Relaxed structures from a DFT study of SiH3CH3 adsorbed on Si-terminated C54-TiSi2(111) precovered with 5.9 I per nm²

They can include metastable forms and reference structures, such as a clean host or a free molecule. Learned potentials proposed many of the starting structures, and made any amorphous part.

A slab (CH6I8Si49Ti24), relaxed in rev-vdW-DF2 with the first 30 atoms held:
88
Lattice="11.8869 0 0 -3.2621 11.4608 0 0 0 25" pbc="T T F"
Si 0.07 2.651 6
Si 6.014 2.651 6
Si 2.945 6.471 6
Si 8.889 6.471 6
Si -0.123 10.292 6
Si 5.82 10.292 6
Si 3.042 1.896 6.934
Si 8.986 1.896 6.934
Si -0.026 5.716 6.934
Si 5.917 5.716 6.934
Si 2.849 9.536 6.934
Si 8.792 9.536 6.934
Ti 5.072 0.384 7.256
Ti 11.016 0.384 7.256
Ti 2.004 4.204 7.256
Ti 7.947 4.204 7.256
Ti -1.065 8.024 7.256
Ti 4.879 8.024 7.256
Ti -0.968 3.448 8.19
Ti 4.975 3.448 8.19
Ti 1.907 7.269 8.19
Ti 7.85 7.269 8.19
Ti -1.162 11.089 8.19
Ti 4.782 11.089 8.19
Si 1.062 1.936 8.512
Si 7.005 1.936 8.512
Si 3.937 5.757 8.512
Si 9.88 5.757 8.512
Si 0.868 9.577 8.512
Si 6.812 9.577 8.512
Si 3.967 1.207 9.44
Si 9.908 1.214 9.445
Si 0.911 5.032 9.441
Si 6.851 5.05 9.431
Si -2.175 8.861 9.428
Si 3.781 8.857 9.436
Si 2.918 3.449 9.728
Si 8.826 3.482 9.721
Si -0.192 7.296 9.709
Si 5.795 7.283 9.723
Si 2.689 11.107 9.711
Si 8.675 11.103 9.725
Si -0.019 2.706 10.499
Si 5.884 2.675 10.501
Si 2.865 6.54 10.498
Si 5.718 10.368 10.506
Si 8.813 6.492 10.638
Si -0.213 10.29 10.634
Ti 1.982 1.133 11.113
Ti 7.936 1.179 11.103
Ti -1.038 4.976 11.09
Ti 4.856 4.956 11.098
Ti 1.846 8.801 11.102
Ti 7.716 8.785 11.098
Ti 4.943 0.344 11.976
Ti 10.926 0.42 11.961
Ti 1.937 4.227 11.972
Ti 7.899 4.259 12.006
Ti -1.166 8.022 11.977
Ti 4.79 8.056 11.967
Si 6.743 6.488 12.147
Si 3.85 2.662 12.205
Si 9.851 2.702 12.215
Si 0.839 6.513 12.206
Si -2.288 10.29 12.154
Si 3.716 10.355 12.238
Si 0.322 2.454 12.848
Si 6.141 2.608 12.845
Si 3.195 6.258 12.841
Si 6.065 10.079 12.854
Si 8.774 6.916 13.239
Si -0.247 10.656 13.242
I 9.092 3.796 14.614
I 0.137 7.571 14.579
I 2.932 11.425 14.691
I 4.406 7.373 14.847
I 7.176 11.316 14.834
I 1.464 3.651 14.875
H 5.285 3.579 15.304
I 8.231 7.438 15.697
I -0.854 11.155 15.679
Si 5.049 3.529 16.787
H 4.372 2.236 17.101
H 4.117 4.647 17.13
H 7.346 2.867 17.472
H 7.168 4.639 17.473
C 6.665 3.694 17.723
H 6.488 3.673 18.808

A slab (CH6I8Si49Ti24), relaxed in rev-vdW-DF2 with the first 30 atoms held:
88
Lattice="11.8869 0 0 -3.2621 11.4608 0 0 0 25" pbc="T T F"
Si 0.07 2.651 6
Si 6.014 2.651 6
Si 2.945 6.471 6
Si 8.889 6.471 6
Si -0.123 10.292 6
Si 5.82 10.292 6
Si 3.042 1.896 6.934
Si 8.986 1.896 6.934
Si -0.026 5.716 6.934
Si 5.917 5.716 6.934
Si 2.849 9.536 6.934
Si 8.792 9.536 6.934
Ti 5.072 0.384 7.256
Ti 11.016 0.384 7.256
Ti 2.004 4.204 7.256
Ti 7.947 4.204 7.256
Ti -1.065 8.024 7.256
Ti 4.879 8.024 7.256
Ti -0.968 3.448 8.19
Ti 4.975 3.448 8.19
Ti 1.907 7.269 8.19
Ti 7.85 7.269 8.19
Ti -1.162 11.089 8.19
Ti 4.782 11.089 8.19
Si 1.062 1.936 8.512
Si 7.005 1.936 8.512
Si 3.937 5.757 8.512
Si 9.88 5.757 8.512
Si 0.868 9.577 8.512
Si 6.812 9.577 8.512
Si 3.966 1.207 9.44
Si 9.907 1.214 9.445
Si 0.911 5.032 9.441
Si 6.851 5.05 9.432
Si -2.175 8.861 9.428
Si 3.781 8.857 9.437
Si 2.919 3.45 9.729
Si 8.826 3.483 9.721
Si -0.192 7.296 9.709
Si 5.795 7.283 9.723
Si 2.689 11.107 9.711
Si 8.675 11.103 9.725
Si -0.019 2.706 10.499
Si 5.884 2.675 10.5
Si 2.866 6.54 10.498
Si 5.718 10.369 10.506
Si 8.813 6.492 10.638
Si -0.213 10.29 10.635
Ti 1.981 1.133 11.113
Ti 7.936 1.18 11.103
Ti -1.038 4.976 11.089
Ti 4.856 4.957 11.098
Ti 1.847 8.801 11.103
Ti 7.716 8.785 11.098
Ti 4.943 0.345 11.977
Ti 10.926 0.421 11.961
Ti 1.938 4.228 11.972
Ti 7.899 4.259 12.006
Ti -1.166 8.022 11.976
Ti 4.79 8.056 11.966
Si 6.743 6.488 12.147
Si 3.849 2.663 12.206
Si 9.851 2.703 12.215
Si 0.839 6.513 12.205
Si -2.288 10.29 12.154
Si 3.716 10.356 12.239
Si 0.322 2.455 12.849
Si 6.141 2.609 12.843
Si 3.196 6.259 12.841
Si 6.065 10.079 12.854
Si 8.775 6.917 13.239
Si -0.249 10.659 13.242
I 9.089 3.796 14.616
I 0.139 7.574 14.578
I 2.93 11.424 14.691
I 4.408 7.373 14.848
I 7.175 11.318 14.834
I 1.46 3.654 14.875
H 5.259 3.58 15.302
I 8.233 7.445 15.695
I -0.854 11.16 15.679
Si 5.027 3.54 16.785
H 4.381 2.235 17.114
H 4.07 4.641 17.119
H 7.335 2.932 17.484
H 7.127 4.701 17.451
C 6.64 3.752 17.719
H 6.463 3.748 18.804

A slab (CH6I8Si49Ti24), relaxed in rev-vdW-DF2 with the first 30 atoms held:
88
Lattice="11.8869 0 0 -3.2621 11.4608 0 0 0 25" pbc="T T F"
Si 0.07 2.651 6
Si 6.014 2.651 6
Si 2.945 6.471 6
Si 8.889 6.471 6
Si -0.123 10.292 6
Si 5.82 10.292 6
Si 3.042 1.896 6.934
Si 8.986 1.896 6.934
Si -0.026 5.716 6.934
Si 5.917 5.716 6.934
Si 2.849 9.536 6.934
Si 8.792 9.536 6.934
Ti 5.072 0.384 7.256
Ti 11.016 0.384 7.256
Ti 2.004 4.204 7.256
Ti 7.947 4.204 7.256
Ti -1.065 8.024 7.256
Ti 4.879 8.024 7.256
Ti -0.968 3.448 8.19
Ti 4.975 3.448 8.19
Ti 1.907 7.269 8.19
Ti 7.85 7.269 8.19
Ti -1.162 11.089 8.19
Ti 4.782 11.089 8.19
Si 1.062 1.936 8.512
Si 7.005 1.936 8.512
Si 3.937 5.757 8.512
Si 9.88 5.757 8.512
Si 0.868 9.577 8.512
Si 6.812 9.577 8.512
Si 3.976 1.23 9.432
Si 9.922 1.212 9.441
Si 0.907 5.037 9.436
Si 6.837 5.041 9.428
Si -2.171 8.848 9.441
Si 3.77 8.855 9.445
Si 2.921 3.463 9.722
Si 8.82 3.476 9.709
Si -0.187 7.286 9.711
Si 5.8 7.283 9.726
Si 2.69 11.124 9.722
Si 8.668 11.09 9.728
Si -0.011 2.718 10.495
Si 2.844 6.549 10.505
Si -0.253 10.315 10.501
Si 5.727 10.344 10.497
Si 5.939 2.672 10.638
Si 8.799 6.47 10.636
Ti 1.98 1.136 11.098
Ti 7.975 1.154 11.092
Ti -1.029 4.98 11.102
Ti 4.841 4.966 11.097
Ti 1.799 8.82 11.105
Ti 7.729 8.774 11.113
Ti 5.023 0.441 12.008
Ti 10.95 0.409 11.972
Ti 1.916 4.237 11.964
Ti 7.846 4.203 11.977
Ti -1.195 7.984 11.976
Ti 4.788 8.064 11.961
Si 3.869 2.669 12.147
Si 9.849 2.694 12.207
Si 0.839 6.534 12.24
Si 6.722 6.471 12.155
Si -2.29 10.302 12.205
Si 3.71 10.346 12.223
Si 0.317 2.445 12.836
Si 6.066 10.109 12.847
Si 0.001 10.252 12.844
Si 3.19 6.261 12.853
Si 5.899 3.097 13.24
Si 8.76 6.842 13.243
I 9.148 3.753 14.579
I 2.939 11.441 14.623
I 0.05 7.576 14.684
I 1.536 3.553 14.844
I 4.295 7.5 14.833
I 7.239 11.297 14.879
H -0.781 11.192 15.357
I 5.36 3.629 15.696
I 8.157 7.341 15.681
Si -0.732 10.918 16.834
H 0.579 10.268 17.135
H -1.827 9.954 17.153
H 3.12 1.769 17.538
H 1.358 1.514 17.614
C 2.335 1.048 17.809
H 2.407 0.849 18.889

A slab (CH6I8Si49Ti24), relaxed in rev-vdW-DF2 with the first 30 atoms held:
88
Lattice="11.8869 0 0 -3.2621 11.4608 0 0 0 25" pbc="T T F"
Si 0.07 2.651 6
Si 6.014 2.651 6
Si 2.945 6.471 6
Si 8.889 6.471 6
Si -0.123 10.292 6
Si 5.82 10.292 6
Si 3.042 1.896 6.934
Si 8.986 1.896 6.934
Si -0.026 5.716 6.934
Si 5.917 5.716 6.934
Si 2.849 9.536 6.934
Si 8.792 9.536 6.934
Ti 5.072 0.384 7.256
Ti 11.016 0.384 7.256
Ti 2.004 4.204 7.256
Ti 7.947 4.204 7.256
Ti -1.065 8.024 7.256
Ti 4.879 8.024 7.256
Ti -0.968 3.448 8.19
Ti 4.975 3.448 8.19
Ti 1.907 7.269 8.19
Ti 7.85 7.269 8.19
Ti -1.162 11.089 8.19
Ti 4.782 11.089 8.19
Si 1.062 1.936 8.512
Si 7.005 1.936 8.512
Si 3.937 5.757 8.512
Si 9.88 5.757 8.512
Si 0.868 9.577 8.512
Si 6.812 9.577 8.512
Si 3.962 1.215 9.445
Si 9.909 1.206 9.441
Si 0.907 5.049 9.432
Si 6.854 5.031 9.442
Si -2.161 8.857 9.437
Si 3.77 8.861 9.427
Si 8.862 3.45 9.729
Si 2.883 3.483 9.723
Si -0.147 7.282 9.723
Si 5.752 7.296 9.707
Si 2.731 11.103 9.726
Si 8.632 11.105 9.712
Si -0.062 2.672 10.498
Si 5.917 2.703 10.495
Si 8.809 6.537 10.496
Si -0.224 10.369 10.507
Si 2.87 6.493 10.638
Si 5.731 10.292 10.638
Ti 7.921 1.136 11.112
Ti 1.992 1.179 11.105
Ti -1.087 4.955 11.1
Ti 4.904 4.975 11.091
Ti 1.774 8.786 11.097
Ti 7.791 8.8 11.101
Ti 10.886 0.346 11.975
Ti 4.979 0.423 11.96
Ti 7.878 4.231 11.97
Ti 1.956 4.262 12.009
Ti 4.779 8.025 11.973
Ti -1.151 8.052 11.966
Si 0.804 6.49 12.149
Si 3.901 2.706 12.227
Si 9.784 2.662 12.209
Si 6.782 6.516 12.2
Si -2.23 10.349 12.246
Si 3.655 10.293 12.157
Si 6.255 2.465 12.843
Si 0.188 2.619 12.838
Si 9.136 6.264 12.84
Si 0.124 10.074 12.854
Si 2.837 6.921 13.24
Si 5.689 10.68 13.244
I 3.102 3.787 14.635
I 6.097 7.599 14.573
I -3.011 11.374 14.677
I 1.224 11.324 14.832
I 7.384 3.674 14.869
I -1.513 7.338 14.858
H -0.627 3.495 15.357
I 2.315 7.473 15.685
I 5.1 11.201 15.691
Si -0.336 3.55 16.831
H 0.368 4.837 17.11
H 0.585 2.419 17.158
H 9.421 2.497 17.57
H 9.299 4.275 17.615
C 9.962 3.421 17.821
H 10.178 3.413 18.899

A slab (CH6I8Si49Ti24), relaxed in rev-vdW-DF2 with the first 30 atoms held:
88
Lattice="11.8869 0 0 -3.2621 11.4608 0 0 0 25" pbc="T T F"
Si 0.07 2.651 6
Si 6.014 2.651 6
Si 2.945 6.471 6
Si 8.889 6.471 6
Si -0.123 10.292 6
Si 5.82 10.292 6
Si 3.042 1.896 6.934
Si 8.986 1.896 6.934
Si -0.026 5.716 6.934
Si 5.917 5.716 6.934
Si 2.849 9.536 6.934
Si 8.792 9.536 6.934
Ti 5.072 0.384 7.256
Ti 11.016 0.384 7.256
Ti 2.004 4.204 7.256
Ti 7.947 4.204 7.256
Ti -1.065 8.024 7.256
Ti 4.879 8.024 7.256
Ti -0.968 3.448 8.19
Ti 4.975 3.448 8.19
Ti 1.907 7.269 8.19
Ti 7.85 7.269 8.19
Ti -1.162 11.089 8.19
Ti 4.782 11.089 8.19
Si 1.062 1.936 8.512
Si 7.005 1.936 8.512
Si 3.937 5.757 8.512
Si 9.88 5.757 8.512
Si 0.868 9.577 8.512
Si 6.812 9.577 8.512
Si 3.962 1.215 9.445
Si 9.909 1.206 9.441
Si 0.907 5.049 9.431
Si 6.854 5.031 9.442
Si -2.16 8.857 9.437
Si 3.77 8.861 9.427
Si 8.862 3.45 9.729
Si 2.883 3.483 9.723
Si -0.147 7.282 9.723
Si 5.752 7.297 9.707
Si 2.731 11.103 9.726
Si 8.632 11.105 9.712
Si -0.062 2.672 10.497
Si 5.916 2.703 10.495
Si 8.809 6.537 10.496
Si -0.224 10.369 10.507
Si 2.87 6.493 10.638
Si 5.731 10.292 10.639
Ti 7.92 1.136 11.111
Ti 1.992 1.179 11.105
Ti -1.087 4.955 11.1
Ti 4.904 4.975 11.092
Ti 1.774 8.786 11.098
Ti 7.791 8.8 11.101
Ti 10.887 0.346 11.975
Ti 4.978 0.423 11.96
Ti 7.878 4.232 11.969
Ti 1.956 4.262 12.008
Ti 4.778 8.025 11.973
Ti -1.151 8.052 11.966
Si 0.804 6.49 12.149
Si 3.901 2.706 12.227
Si 9.783 2.662 12.209
Si 6.782 6.516 12.2
Si -2.23 10.349 12.246
Si 3.655 10.294 12.158
Si 6.255 2.465 12.842
Si 0.187 2.62 12.838
Si 9.135 6.265 12.84
Si 0.124 10.074 12.854
Si 2.837 6.92 13.24
Si 5.689 10.682 13.246
I 3.098 3.783 14.637
I 6.097 7.602 14.572
I -3.01 11.374 14.676
I 1.227 11.323 14.831
I 7.38 3.675 14.868
I -1.512 7.337 14.858
H -0.66 3.466 15.35
I 2.315 7.473 15.685
I 5.102 11.207 15.692
Si -0.361 3.549 16.821
H 0.364 4.831 17.068
H 0.543 2.412 17.169
H 9.384 2.547 17.596
H 9.289 4.327 17.597
C 9.94 3.469 17.821
H 10.162 3.483 18.898

A slab (CH6I8Si49Ti24), relaxed in rev-vdW-DF2 with the first 30 atoms held:
88
Lattice="11.8869 0 0 -3.2621 11.4608 0 0 0 25" pbc="T T F"
Si 0.07 2.651 6
Si 6.014 2.651 6
Si 2.945 6.471 6
Si 8.889 6.471 6
Si -0.123 10.292 6
Si 5.82 10.292 6
Si 3.042 1.896 6.934
Si 8.986 1.896 6.934
Si -0.026 5.716 6.934
Si 5.917 5.716 6.934
Si 2.849 9.536 6.934
Si 8.792 9.536 6.934
Ti 5.072 0.384 7.256
Ti 11.016 0.384 7.256
Ti 2.004 4.204 7.256
Ti 7.947 4.204 7.256
Ti -1.065 8.024 7.256
Ti 4.879 8.024 7.256
Ti -0.968 3.448 8.19
Ti 4.975 3.448 8.19
Ti 1.907 7.269 8.19
Ti 7.85 7.269 8.19
Ti -1.162 11.089 8.19
Ti 4.782 11.089 8.19
Si 1.062 1.936 8.512
Si 7.005 1.936 8.512
Si 3.937 5.757 8.512
Si 9.88 5.757 8.512
Si 0.868 9.577 8.512
Si 6.812 9.577 8.512
Si 3.98 1.212 9.441
Si 9.919 1.23 9.432
Si 0.894 5.04 9.428
Si 6.85 5.037 9.437
Si 3.773 8.848 9.44
Si -2.173 8.855 9.445
Si 2.877 3.476 9.709
Si 8.864 3.463 9.723
Si -0.144 7.283 9.725
Si 5.758 7.286 9.711
Si 2.725 11.09 9.728
Si 8.632 11.123 9.72
Si 5.934 2.719 10.497
Si 8.787 6.548 10.506
Si -0.213 10.347 10.499
Si 5.691 10.316 10.501
Si -0.005 2.672 10.637
Si 2.856 6.47 10.634
Ti 7.924 1.136 11.098
Ti 2.03 1.156 11.09
Ti -1.102 4.965 11.098
Ti 4.915 4.981 11.102
Ti 1.788 8.774 11.113
Ti 7.743 8.82 11.103
Ti 5.006 0.407 11.972
Ti 10.968 0.439 12.005
Ti 1.903 4.202 11.976
Ti 7.858 4.236 11.967
Ti 4.75 7.985 11.976
Ti -1.155 8.061 11.961
Si 9.812 2.668 12.147
Si 3.907 2.693 12.206
Si 0.781 6.47 12.154
Si 6.785 6.535 12.238
Si -2.229 10.343 12.215
Si 3.656 10.302 12.205
Si 6.264 2.439 12.841
Si 0.128 10.095 12.848
Si 5.947 10.249 12.844
Si 9.133 6.259 12.854
Si -0.044 3.095 13.238
Si 2.821 6.837 13.242
I 3.205 3.752 14.579
I -2.988 11.438 14.614
I 6.001 7.605 14.691
I 7.475 3.554 14.847
I -1.642 7.496 14.834
I 1.268 11.293 14.875
H 5.09 11.23 15.301
I -0.587 3.621 15.695
I 2.215 7.338 15.679
Si 4.857 11.186 16.785
H 7.178 0.838 17.124
H 4.191 9.889 17.107
H 10.229 0.857 17.462
H 7.16 10.548 17.467
C 6.473 11.369 17.717
H 6.299 11.351 18.803

A slab (I8Si48Ti24), relaxed in rev-vdW-DF2 with the first 30 atoms held:
80
Lattice="11.8869 0 0 -3.2621 11.4608 0 0 0 25" pbc="T T F"
Si 0.07 2.651 6
Si 6.014 2.651 6
Si 2.945 6.471 6
Si 8.889 6.471 6
Si -0.123 10.292 6
Si 5.82 10.292 6
Si 3.042 1.896 6.934
Si 8.986 1.896 6.934
Si -0.026 5.716 6.934
Si 5.917 5.716 6.934
Si 2.849 9.536 6.934
Si 8.792 9.536 6.934
Ti 5.072 0.384 7.256
Ti 11.016 0.384 7.256
Ti 2.004 4.204 7.256
Ti 7.947 4.204 7.256
Ti -1.065 8.024 7.256
Ti 4.879 8.024 7.256
Ti -0.968 3.448 8.19
Ti 4.975 3.448 8.19
Ti 1.907 7.269 8.19
Ti 7.85 7.269 8.19
Ti -1.162 11.089 8.19
Ti 4.782 11.089 8.19
Si 1.062 1.936 8.512
Si 7.005 1.936 8.512
Si 3.937 5.757 8.512
Si 9.88 5.757 8.512
Si 0.868 9.577 8.512
Si 6.812 9.577 8.512
Si 3.969 1.207 9.441
Si 9.906 1.214 9.445
Si 0.909 5.031 9.441
Si 6.851 5.05 9.432
Si -2.174 8.86 9.427
Si 3.781 8.857 9.436
Si 2.917 3.449 9.725
Si 8.827 3.483 9.724
Si -0.191 7.295 9.709
Si 5.795 7.283 9.721
Si 2.69 11.106 9.71
Si 8.675 11.103 9.726
Si -0.023 2.702 10.498
Si 5.886 2.68 10.505
Si 2.862 6.538 10.494
Si 5.72 10.369 10.508
Si 8.815 6.491 10.639
Si -0.214 10.289 10.635
Ti 1.981 1.134 11.112
Ti 7.936 1.18 11.104
Ti -1.037 4.973 11.092
Ti 4.854 4.959 11.095
Ti 1.847 8.8 11.103
Ti 7.717 8.785 11.096
Ti 4.941 0.338 11.973
Ti 10.926 0.422 11.961
Ti 1.94 4.228 11.968
Ti 7.897 4.258 12.01
Ti -1.166 8.022 11.976
Ti 4.792 8.055 11.966
Si 6.748 6.489 12.144
Si 3.854 2.662 12.201
Si 9.848 2.703 12.225
Si 0.837 6.512 12.206
Si -2.288 10.291 12.155
Si 3.717 10.352 12.238
Si 0.321 2.465 12.846
Si 6.147 2.591 12.848
Si 3.191 6.265 12.836
Si 6.068 10.075 12.856
Si 8.774 6.925 13.243
Si -0.25 10.661 13.243
I 9.091 3.804 14.623
I 0.138 7.57 14.579
I 2.933 11.419 14.685
I 7.177 11.32 14.83
I 1.49 3.652 14.872
I 4.418 7.345 14.852
I 8.239 7.457 15.69
I -0.844 11.163 15.684
